First-principles data

## hydroxylated monoclinic HfO2(-111), with 2.3 terminal OH and 2.3 bridging OH per nm², O atom (in C6H15O3Ti; bonded to H and Ti, and to Hf of the surface) of the adsorbed product of the step O-Ti(OiPr)3* + H2O → O-Ti(OH)(OiPr)2* + iPrOH (earlier: Ti(OiPr)4 binds at O-H and loses OiPr as iPrOH), coverage 0.76 per nm²
HSE06 ΔSCF on r2SCAN+rVV10 geometries results
remark: not checked against measurements; the product may have lower forms
core-level O 1s binding-energy shift (relative to O bonded to 2 H in gaseous H2O): -2.63 eV

## amorphous SiO2 with a surface OH density of 4.1 nm⁻², band of the antisymmetric N-C stretch of CH3 bonded to N (mixed with the antisymmetric Si-O stretch of O bonded to two Si; the lower in wavenumber of 2 such; one mode per cell) at the reacting site after the step O-H* + SiMe2(NMe2)2 → O-SiMe(NMe2)2* + CH4, 1.5 nm² cell
r2SCAN+rVV10 results
remark: such values missed their lab check in r2SCAN+rVV10; one small patch, and a learned potential made the glass; the product may have lower forms
harmonic wavenumber: 1143 cm-1